Relaxed structures from a DFT study of Si on As's site at the Al core of the 90° Shockley partial in AlAs (F-43m)

They can include metastable forms and reference structures, such as a clean host or a free molecule. Learned potentials proposed many of the starting structures, and made any amorphous part.

The defect in the dipole's cell (Al288As287Si, charge +2, net moment 1 μB), relaxed in r2SCAN:
576
Lattice="19.6482 -19.728 0.0167 22.0094 19.728 -0.0284 0 0 16.0645" pbc="T T T"
As 20.453 -16.855 0.019
Al 22.746 -16.016 0.025
As 15.686 -13.57 0.014
As 22.637 -13.557 0.014
Al 18.011 -12.742 0.014
Al 24.918 -12.684 0.006
As 10.991 -10.282 0.026
As 17.981 -10.278 0.006
Al 20.302 -9.454 0.004
Al 29.542 -6.203 0.018
Al 8.662 -6.091 0.021
As 29.61 -3.738 0.012
As 8.639 -3.605 0.025
Al 3.851 -2.863 0.022
Al 1.142 0.42 0.027
As 35.481 2.825 0.012
As 7.641 2.931 -0.001
Al 37.81 3.698 -0.009
As 16.7 6.14 -0.006
As 30.646 6.11 0.039
As 23.626 6.176 -0.006
Al 19.011 6.972 -0.008
Al 25.961 6.996 0.003
Al 32.988 6.957 0.006
As 12.161 9.445 -0.012
As 19.055 9.43 0.001
As 26.011 9.464 0.001
Al 14.466 10.23 0.024
Al 21.361 10.273 -0.006
Al 28.342 10.294 0.015
As 21.336 12.736 -0.007
As 28.343 12.773 0
Al 16.734 13.486 -0.004
Al 23.646 13.566 -0.008
As 23.546 16.028 -0.017
Al 18.903 16.828 -0.02
As 3.496 -0.414 0.098
Al 8.209 0.526 0.078
Al 30.629 3.629 0.098
As 14.44 12.673 0.071
Al 31.93 -3.016 0.229
As 32.486 -0.609 0.746
As 34.79 -0.619 1.751
Al 10.971 0.654 1.842
As 12.278 -3.657 1.915
As 28.843 -0.469 1.934
As 14.979 -0.393 1.891
Al 17.355 0.411 1.943
Al 24.349 0.432 1.923
As 16.992 -16.851 2.018
Al 19.304 -16.018 2.026
As 19.18 -13.562 2.02
As 26.065 -13.501 2.001
Al 14.482 -12.78 2.023
Al 21.488 -12.735 2.02
As 14.481 -10.299 2.017
As 21.454 -10.277 2.01
As 28.335 -10.243 1.998
Al 16.815 -9.464 2.015
Al 30.654 -9.504 2.006
Al 9.828 -9.422 2.036
Al 23.757 -9.44 2.011
As 30.648 -7.074 2.011
As 16.861 -6.992 2.011
As 23.79 -6.984 2.002
As 9.848 -6.928 2.029
Al 19.197 -6.17 2.005
Al 26.097 -6.172 2.001
Al 12.204 -6.129 1.976
As 5.087 -3.65 2.033
As 19.326 -3.706 2
As 26.195 -3.711 1.992
Al 35.162 -3.05 2.017
Al 14.665 -2.851 1.969
Al 21.665 -2.864 1.99
Al 28.503 -2.927 2.01
As 21.991 -0.412 1.967
Al 39.349 0.428 1.977
As 4.245 2.876 2.011
As 17.7 2.855 1.98
As 24.672 2.88 1.982
As 10.889 3.052 2.002
Al 34.201 3.576 2.022
Al 20.025 3.698 1.984
Al 27.046 3.681 1.997
Al 6.487 3.788 1.993
Al 13.214 3.782 1.991
As 27.131 6.149 2.006
As 34.15 6.071 2.005
As 13.275 6.215 1.999
As 20.154 6.155 1.997
Al 15.589 6.98 2.004
Al 22.471 6.999 1.999
Al 29.48 6.954 2.049
Al 8.7 7.055 1.967
As 15.61 9.423 2.025
As 29.513 9.44 2.023
As 22.523 9.462 2.003
Al 17.909 10.248 2.009
Al 24.844 10.294 2.006
As 17.878 12.703 2.013
As 24.834 12.763 2.001
Al 20.17 13.545 2.001
Al 27.159 13.603 2.006
As 20.061 16.005 1.988
Al 22.351 16.847 1.988
As 22.029 19.303 1.997
Al 32.942 -6.301 2.121
Al 7.423 -2.784 2.05
Al 4.729 0.444 2.055
As 7.18 -0.311 2.168
As 31.762 2.781 2.153
As 32.9 -3.867 2.266
Al 31.077 0.412 2.473
As 11.754 -0.447 3.852
As 38.139 -0.428 3.924
Al 27.691 0.419 3.89
Al 35.755 0.412 3.889
As 20.46 -16.857 4.031
Al 22.754 -16.021 4.042
As 15.683 -13.578 4.026
As 22.635 -13.567 4.029
Al 18.009 -12.749 4.026
Al 24.922 -12.725 4.027
As 10.993 -10.292 4.037
As 17.984 -10.286 4.019
As 24.885 -10.277 4.018
Al 20.304 -9.459 4.017
Al 27.182 -9.471 4.011
Al 13.324 -9.439 4.023
As 13.353 -6.952 4.009
As 20.346 -6.998 4.008
As 27.185 -7.036 4.011
Al 29.503 -6.329 4.019
Al 22.66 -6.16 4.008
Al 15.701 -6.142 4.011
Al 8.687 -6.048 4.041
As 29.494 -3.911 4.002
As 36.3 -3.773 4.046
As 15.8 -3.663 4.007
As 22.784 -3.7 3.997
Al 3.831 -2.869 4.028
Al 11.167 -2.855 3.954
Al 18.177 -2.869 4.001
Al 25.101 -2.872 3.995
As 3.529 -0.41 4.026
As 18.459 -0.413 3.984
As 25.383 -0.416 3.963
Al 1.178 0.422 4.005
Al 14.044 0.424 3.984
Al 20.841 0.422 3.976
As 28.201 2.841 4.027
As 14.304 2.876 3.977
As 21.164 2.871 3.988
As 35.46 2.852 4.01
As 7.535 3.033 4.037
Al 16.61 3.699 3.994
Al 23.507 3.708 3.989
Al 37.805 3.69 3.991
Al 9.794 3.886 4.037
As 16.711 6.151 4.011
As 23.63 6.171 4.002
As 9.835 6.304 3.986
Al 32.989 6.945 4.021
Al 12.148 7.037 4.004
Al 19.019 6.977 4.006
Al 25.965 6.996 4.009
As 19.057 9.431 4.013
As 12.153 9.467 4.011
As 26.018 9.468 4.011
Al 14.47 10.215 4.041
Al 21.361 10.272 4.011
Al 28.351 10.306 4.023
As 21.332 12.733 4.008
As 28.363 12.794 4.013
Al 16.734 13.499 4.029
Al 23.641 13.562 4.006
As 23.532 16.023 3.996
Al 18.899 16.847 3.987
As 8.709 -3.528 4.054
Al 30.616 3.622 4.149
As 30.642 6.103 4.082
As 14.458 12.648 4.087
Al 31.707 -3.04 4.267
Al 8.037 0.647 4.332
As 31.186 -0.622 4.802
Al 10.339 0.665 5.478
As 28.869 -0.614 5.772
As 34.82 -0.483 5.929
Al 39.331 0.415 5.94
As 16.971 -16.862 6.028
Al 19.29 -16.032 6.037
As 19.171 -13.573 6.036
Al 14.518 -12.744 6.037
Al 21.48 -12.745 6.037
As 14.5 -10.275 6.026
As 21.446 -10.286 6.028
As 28.332 -10.237 6.026
Al 16.83 -9.453 6.024
Al 23.748 -9.45 6.024
Al 30.649 -9.487 6.04
Al 9.829 -9.429 6.046
As 30.647 -7.052 6.048
As 16.872 -6.986 6.008
As 23.775 -6.997 6.019
As 9.845 -6.934 6.045
Al 19.206 -6.167 6.013
Al 26.082 -6.199 6.02
Al 12.194 -6.11 6.028
As 5.023 -3.708 6.036
As 19.335 -3.704 5.998
As 26.156 -3.749 6.013
As 12.253 -3.615 6.035
Al 28.468 -3.033 5.999
Al 21.671 -2.863 6.003
Al 35.14 -2.947 6.036
Al 7.333 -2.835 6.048
Al 14.659 -2.846 6.04
As 21.979 -0.411 5.983
Al 17.371 0.416 6.028
Al 24.315 0.444 5.981
As 4.215 2.874 6.05
As 17.719 2.861 6.004
As 24.652 2.889 6.004
As 10.96 2.989 5.964
Al 20.043 3.698 6.003
Al 27.014 3.703 6.01
Al 13.238 3.775 5.97
As 34.198 6.15 6.028
As 13.285 6.21 5.999
As 20.16 6.156 6.013
As 27.12 6.165 6.024
Al 15.594 6.988 6.021
Al 22.477 6.99 6.012
Al 8.693 7.057 6.006
As 15.613 9.429 6.047
As 22.518 9.451 6.018
As 29.507 9.453 6.038
Al 17.916 10.243 6.023
Al 24.837 10.274 6.019
As 17.89 12.692 6.025
As 24.81 12.737 6.015
Al 20.174 13.554 6.014
Al 27.13 13.561 6.017
As 20.061 16.017 5.998
Al 22.353 16.855 6.003
As 22.047 19.315 5.979
As 26.055 -13.505 6.055
Al 32.951 -6.293 6.106
As 14.974 -0.383 6.098
Al 4.516 0.418 6.102
Al 34.279 3.687 6.053
Al 6.465 3.78 6.067
Al 29.467 6.974 6.065
As 32.918 -3.854 6.194
As 6.803 -0.423 6.165
As 31.942 2.83 6.173
Al 32.602 0.453 6.487
As 10.331 -0.404 7.746
As 25.53 -0.407 7.934
Al 27.923 0.425 7.905
Al 35.983 0.392 7.889
As 15.688 -13.574 8.047
As 22.63 -13.559 8.049
Al 18.012 -12.745 8.046
Al 24.91 -12.685 8.046
As 17.984 -10.281 8.035
As 24.895 -10.238 8.036
Al 13.328 -9.457 8.036
Al 20.304 -9.455 8.035
Al 27.199 -9.424 8.03
As 13.374 -6.981 8.014
As 20.344 -6.99 8.025
As 27.228 -6.976 8.032
Al 15.722 -6.174 8.021
Al 22.661 -6.155 8.026
Al 29.542 -6.203 8.049
As 36.295 -3.794 8.025
As 15.852 -3.709 8.007
As 22.789 -3.69 8.015
As 29.611 -3.737 8.045
Al 18.212 -2.883 8.012
Al 25.111 -2.855 8.014
Al 10.869 -2.832 7.96
As 18.552 -0.434 7.99
As 38.295 -0.436 7.984
Al 20.878 0.425 7.992
As 35.482 2.823 8.044
As 7.629 2.889 8.035
As 21.176 2.875 8.013
As 28.228 2.862 7.998
As 14.345 3.031 8.012
Al 23.51 3.717 8.015
Al 37.811 3.694 8.024
Al 9.858 3.817 7.969
Al 16.669 3.751 8.017
As 9.846 6.248 7.996
As 16.736 6.191 8.029
As 23.626 6.174 8.025
Al 12.154 7.011 8.01
Al 19.041 6.999 8.025
Al 25.959 6.988 8.034
Al 32.987 6.954 8.038
As 12.157 9.442 8.019
As 19.066 9.45 8.034
As 26.001 9.452 8.033
Al 21.369 10.281 8.027
Al 28.33 10.272 8.047
As 21.334 12.741 8.025
As 28.312 12.742 8.032
Al 16.734 13.487 8.028
Al 23.642 13.564 8.025
As 23.531 16.023 8.016
Al 18.905 16.828 8.013
As 20.438 -16.86 8.053
Al 22.728 -16.019 8.064
As 10.991 -10.284 8.058
Al 8.624 -6.14 8.055
As 8.542 -3.672 8.062
Al 3.831 -2.87 8.056
As 3.47 -0.421 8.133
Al 1.126 0.415 8.062
Al 7.98 0.428 8.128
Al 30.628 3.628 8.129
As 30.645 6.109 8.071
Al 14.463 10.23 8.056
As 14.44 12.673 8.103
Al 14.057 0.633 8.155
Al 31.931 -3.016 8.261
As 32.488 -0.609 8.778
Al 11.511 0.661 9.569
As 34.792 -0.619 9.784
As 12.262 -3.615 9.906
As 26.061 -13.516 10.033
As 14.483 -10.304 10.045
As 21.453 -10.276 10.044
As 28.332 -10.245 10.029
Al 16.818 -9.469 10.044
Al 30.651 -9.504 10.038
Al 23.754 -9.437 10.045
As 30.648 -7.074 10.043
As 16.867 -6.998 10.037
As 23.788 -6.98 10.035
Al 19.201 -6.172 10.034
Al 26.095 -6.167 10.035
Al 12.197 -6.108 9.992
As 19.335 -3.706 10.028
As 26.193 -3.707 10.025
Al 14.687 -2.867 9.992
Al 21.672 -2.861 10.021
Al 28.502 -2.926 10.042
As 28.839 -0.467 9.966
As 15.185 -0.435 10.026
As 21.999 -0.408 9.998
Al 17.499 0.418 10.009
Al 24.354 0.434 9.955
Al 39.353 0.426 10.017
As 4.231 2.867 10.046
As 17.741 2.87 10.023
As 24.674 2.882 10.017
As 10.955 2.997 9.98
Al 20.056 3.708 10.025
Al 27.047 3.682 10.03
Al 6.48 3.768 10.016
Al 13.232 3.83 10.03
As 27.131 6.149 10.039
As 34.149 6.07 10.038
As 20.168 6.164 10.032
As 13.291 6.253 10.033
Al 15.606 7.001 10.041
Al 22.481 7.002 10.034
Al 8.694 7.051 9.993
As 22.523 9.462 10.037
Al 17.916 10.259 10.044
Al 24.843 10.289 10.04
As 17.881 12.71 10.047
As 24.823 12.754 10.036
Al 20.173 13.55 10.036
Al 27.145 13.587 10.043
As 20.061 16.008 10.024
Al 22.351 16.849 10.026
As 22.036 19.305 10.047
As 16.99 -16.853 10.055
Al 19.301 -16.02 10.064
As 19.179 -13.564 10.055
Al 14.483 -12.784 10.054
Al 21.485 -12.736 10.056
Al 9.829 -9.423 10.07
As 9.846 -6.928 10.059
As 5.055 -3.673 10.069
Al 35.163 -3.05 10.05
Al 7.378 -2.803 10.105
Al 4.676 0.427 10.114
Al 34.201 3.575 10.054
Al 29.48 6.953 10.083
As 15.617 9.44 10.059
As 29.513 9.439 10.056
Al 32.942 -6.301 10.154
As 31.761 2.781 10.185
As 32.9 -3.867 10.298
As 7.071 -0.347 10.253
Al 31.075 0.412 10.504
As 11.813 -0.418 11.75
Al 27.69 0.42 11.924
Al 35.755 0.413 11.922
As 24.885 -10.278 12.049
Al 27.183 -9.472 12.041
Al 13.324 -9.438 12.045
As 13.355 -6.952 12.018
As 20.345 -6.996 12.042
As 27.185 -7.036 12.043
Al 15.708 -6.156 12.039
Al 22.659 -6.158 12.041
As 29.494 -3.911 12.034
As 15.818 -3.683 12.027
As 22.783 -3.697 12.032
Al 18.192 -2.873 12.03
Al 25.1 -2.869 12.03
Al 11.199 -2.815 11.974
As 25.381 -0.413 12
As 38.138 -0.427 11.961
Al 14.088 0.412 12.025
Al 20.883 0.423 12.029
As 14.313 2.876 12.003
As 21.175 2.874 12.035
As 35.459 2.852 12.043
As 7.559 3.007 12.045
Al 16.614 3.7 12.027
Al 23.515 3.712 12.029
Al 37.804 3.69 12.026
Al 9.821 3.852 12.004
As 16.718 6.153 12.044
As 23.634 6.175 12.039
As 9.845 6.28 11.992
Al 12.147 7.046 12.033
Al 19.025 6.979 12.039
Al 25.969 6.999 12.045
As 19.06 9.434 12.046
As 12.151 9.474 12.044
As 26.022 9.472 12.045
Al 21.364 10.274 12.045
As 21.334 12.734 12.043
As 28.371 12.801 12.045
Al 23.642 13.563 12.043
As 23.534 16.023 12.035
Al 18.9 16.848 12.022
As 20.462 -16.857 12.07
Al 22.757 -16.024 12.078
As 15.683 -13.578 12.059
As 22.635 -13.568 12.064
Al 18.008 -12.749 12.06
Al 24.923 -12.727 12.055
As 10.993 -10.291 12.071
As 17.983 -10.286 12.052
Al 20.303 -9.458 12.05
Al 29.503 -6.329 12.051
Al 8.695 -6.035 12.072
As 36.3 -3.772 12.081
As 8.731 -3.513 12.079
Al 3.833 -2.87 12.074
As 3.535 -0.411 12.113
As 18.525 -0.421 12.06
Al 1.184 0.422 12.064
As 28.201 2.842 12.061
As 30.642 6.104 12.116
Al 32.989 6.946 12.053
Al 14.47 10.218 12.075
Al 28.355 10.311 12.057
As 14.458 12.65 12.12
Al 16.734 13.5 12.064
Al 30.616 3.623 12.182
Al 31.706 -3.04 12.299
Al 8.089 0.621 12.34
As 31.184 -0.622 12.833
Al 10.422 0.671 13.443
As 28.868 -0.614 13.805
As 16.87 -6.987 14.045
Al 19.204 -6.168 14.047
Al 12.208 -6.119 14.043
As 26.155 -3.751 14.047
As 19.334 -3.707 14.037
As 12.283 -3.642 14.037
Al 28.467 -3.034 14.032
Al 21.671 -2.865 14.041
As 34.817 -0.483 13.96
As 21.991 -0.413 14.041
Al 24.323 0.444 14.025
Al 39.328 0.417 13.978
As 17.701 2.857 14.044
As 24.656 2.89 14.044
As 10.951 3.02 13.966
Al 20.03 3.696 14.043
Al 27.016 3.705 14.046
Al 13.23 3.781 13.993
As 13.287 6.215 14.024
As 20.155 6.154 14.049
Al 8.708 7.046 14.018
Al 22.474 6.992 14.047
As 24.825 12.748 14.049
Al 20.175 13.554 14.049
As 20.062 16.017 14.033
Al 22.354 16.856 14.04
As 22.042 19.315 14.024
As 16.972 -16.859 14.064
Al 19.292 -16.029 14.073
As 19.171 -13.571 14.07
As 26.067 -13.504 14.078
Al 14.517 -12.74 14.068
Al 21.48 -12.743 14.069
As 14.497 -10.271 14.054
As 21.445 -10.284 14.061
As 28.338 -10.246 14.051
Al 16.828 -9.453 14.057
Al 23.748 -9.45 14.054
Al 30.65 -9.485 14.073
Al 9.831 -9.422 14.079
As 30.647 -7.051 14.081
As 23.775 -6.997 14.051
As 9.854 -6.926 14.074
Al 32.951 -6.292 14.139
Al 26.082 -6.201 14.052
As 5.062 -3.685 14.071
Al 14.671 -2.865 14.05
Al 35.138 -2.946 14.069
Al 7.387 -2.817 14.091
As 14.99 -0.41 14.12
Al 17.371 0.413 14.071
As 4.241 2.876 14.079
Al 34.278 3.688 14.086
Al 6.492 3.783 14.068
As 27.122 6.168 14.059
As 34.198 6.15 14.06
Al 15.594 6.987 14.051
Al 29.468 6.978 14.099
As 15.615 9.428 14.08
As 22.521 9.454 14.052
As 29.51 9.459 14.071
Al 17.916 10.242 14.056
Al 24.842 10.282 14.053
As 17.891 12.691 14.059
Al 27.148 13.58 14.051
As 32.917 -3.854 14.226
Al 4.595 0.427 14.163
As 31.942 2.831 14.206
As 6.925 -0.394 14.257
Al 32.599 0.453 14.519
Si 10.988 -0.321 15.715
Al 27.927 0.424 15.94
Al 35.977 0.393 15.921
As 13.373 -6.982 16.046
As 15.84 -3.706 16.048
Al 18.199 -2.887 16.048
Al 25.111 -2.857 16.048
Al 11.013 -2.774 16.008
As 18.524 -0.437 16.044
As 25.536 -0.41 15.974
As 38.287 -0.437 16.015
Al 20.857 0.422 16.037
Al 13.665 0.498 16.009
As 14.238 2.901 16.03
As 21.167 2.872 16.048
As 28.23 2.862 16.032
Al 16.575 3.685 16.046
Al 23.504 3.718 16.05
Al 9.866 3.846 15.987
As 9.855 6.269 16.026
Al 12.164 7.014 16.039
As 24.898 -10.238 16.065
Al 13.329 -9.455 16.068
Al 27.204 -9.431 16.058
As 20.342 -6.99 16.061
As 27.23 -6.982 16.062
Al 15.719 -6.169 16.058
Al 22.659 -6.157 16.059
As 36.293 -3.795 16.057
As 22.788 -3.693 16.051
